crystal  method  calculated least direct gap [eV]
antifluorite Li2Te  HSE06 hybrid DFT  4.04